Computed values

- Pd3P2S8 (palladium thiophosphate) (No. 164), 600 K: r2SCAN+rVV10 median free path (heat carriers) 17 nm, median speed (heat carriers) 1.6 km/s, median lifetime (heat carriers) 9.1 ps
- Na3Ca2BiO6 (Fddd), at 600 K: r²SCAN median free path (heat carriers) 21 nm, median speed (heat carriers) 3.2 km/s, median lifetime (heat carriers) 5.1 ps
- RbSbO2 (No. 15), 300 K: r²SCAN median free path (heat carriers) 11 nm, median speed (heat carriers) 2.1 km/s, median lifetime (heat carriers) 5.8 ps
- L12 TaIr3, 300 K: r²SCAN median free path (heat carriers) 61 nm, median speed (heat carriers) 1.9 km/s, median lifetime (heat carriers) 35 ps
- Ca3Si9B36C (R3m), at 300 K: r²SCAN median free path (heat carriers) 420 nm, median speed (heat carriers) 7.0 km/s, median lifetime (heat carriers) 52 ps
- AgFeO4 (No. 2), 300 K: r2SCAN+U median free path (heat carriers) 29 nm, median speed (heat carriers) 2.7 km/s, median lifetime (heat carriers) 9.9 ps
- MgInCrO4 (P4122), at 300 K: r2SCAN+U median free path (heat carriers) 300 nm, median speed (heat carriers) 3.5 km/s, median lifetime (heat carriers) 63 ps
- BaGa4Sb2O12 (I4/m), at 600 K: r²SCAN median free path (heat carriers) 18 nm, median speed (heat carriers) 3.1 km/s, median lifetime (heat carriers) 7.7 ps
- CsZn4P3 (No. 123), 300 K: r²SCAN median free path (heat carriers) 13 nm, median speed (heat carriers) 2.0 km/s, median lifetime (heat carriers) 8.8 ps
- CuInSiSe4 (I-4), at 300 K: r2SCAN+rVV10 median free path (heat carriers) 100 nm, median speed (heat carriers) 1.9 km/s, median lifetime (heat carriers) 40 ps
- PbO2 (lead dioxide) (No. 62), 300 K: r²SCAN median free path (heat carriers) 18 nm, median speed (heat carriers) 2.2 km/s, median lifetime (heat carriers) 8.6 ps
- YVF5 (C2/c), at 300 K: r2SCAN+U median free path (heat carriers) 13 nm, median speed (heat carriers) 3.3 km/s, median lifetime (heat carriers) 3.4 ps
- PdAuTeO6 (No. 15), 600 K: r²SCAN median free path (heat carriers) 22 nm, median speed (heat carriers) 2.4 km/s, median lifetime (heat carriers) 10 ps
- rutile-type palladium(II) fluoride (No. 136), 300 K: r²SCAN median free path (heat carriers) 24 nm, median speed (heat carriers) 2.2 km/s, median lifetime (heat carriers) 8.8 ps
- Ba7Pt(BO3)6 (No. 148), 300 K: r²SCAN median free path (heat carriers) 23 nm, median speed (heat carriers) 2.0 km/s, median lifetime (heat carriers) 9.1 ps
- Sr2Hf3O8 (No. 12), 600 K: r²SCAN median free path (heat carriers) 31 nm, median speed (heat carriers) 2.6 km/s, median lifetime (heat carriers) 11 ps
- rhombohedral neodymium oxyfluoride, 600 K: r²SCAN median free path (heat carriers) 13 nm, median speed (heat carriers) 2.9 km/s, median lifetime (heat carriers) 4.3 ps
- spinel MgRh2O4 (Fd-3m), at 600 K: r²SCAN median free path (heat carriers) 73 nm, median speed (heat carriers) 3.4 km/s, median lifetime (heat carriers) 21 ps
- ZnGaCrO4 (Imma), at 300 K: r2SCAN+U median free path (heat carriers) 210 nm, median speed (heat carriers) 3.8 km/s, median lifetime (heat carriers) 43 ps
- LiNO3 (lithium nitrate) (No. 167), 300 K: r²SCAN median free path (heat carriers) 4.7 nm, median speed (heat carriers) 3.2 km/s, median lifetime (heat carriers) 1.5 ps
- CaSnS3 (No. 148), 600 K: r²SCAN median free path (heat carriers) 23 nm, median speed (heat carriers) 2.6 km/s, median lifetime (heat carriers) 7.5 ps
- CrSnMoO6 (P42nm), at 300 K: r2SCAN+U median free path (heat carriers) 120 nm, median speed (heat carriers) 4.0 km/s, median lifetime (heat carriers) 26 ps
- Ba3Rh2O9 (No. 167), 600 K: r²SCAN median free path (heat carriers) 6.3 nm, median speed (heat carriers) 2.3 km/s, median lifetime (heat carriers) 3.0 ps
- PdSeO4 (C2/c), at 300 K: r²SCAN median free path (heat carriers) 25 nm, median speed (heat carriers) 2.5 km/s, median lifetime (heat carriers) 9.5 ps
- La2TeO6 (lanthanum orthotellurate) (No. 19), 600 K: r²SCAN median free path (heat carriers) 20 nm, median speed (heat carriers) 2.5 km/s, median lifetime (heat carriers) 7.2 ps
- PbLa3VO8 (Cmcm), at 600 K: r²SCAN median free path (heat carriers) 5.6 nm, median speed (heat carriers) 2.1 km/s, median lifetime (heat carriers) 2.9 ps
- CaW2O6 (No. 12), 300 K: r2SCAN+U median free path (heat carriers) 25 nm, median speed (heat carriers) 2.4 km/s, median lifetime (heat carriers) 10 ps
- Ba2WS5 (No. 107), 300 K: r2SCAN+rVV10 median free path (heat carriers) 17 nm, median speed (heat carriers) 1.9 km/s, median lifetime (heat carriers) 8.0 ps
- Cu2FeInS4 (No. 121), 300 K: r²SCAN median free path (heat carriers) 200 nm, median speed (heat carriers) 2.3 km/s, median lifetime (heat carriers) 81 ps
- BiMgO3 (No. 146), 600 K: r²SCAN median free path (heat carriers) 23 nm, median speed (heat carriers) 2.6 km/s, median lifetime (heat carriers) 6.8 ps
- Ba2HoRuO6 (No. 225), 300 K: r²SCAN median free path (heat carriers) 14 nm, median speed (heat carriers) 2.8 km/s, median lifetime (heat carriers) 7.2 ps
- paracostibite (cobalt antimony sulfide), 600 K: r²SCAN median free path (heat carriers) 50 nm, median speed (heat carriers) 3.1 km/s, median lifetime (heat carriers) 15 ps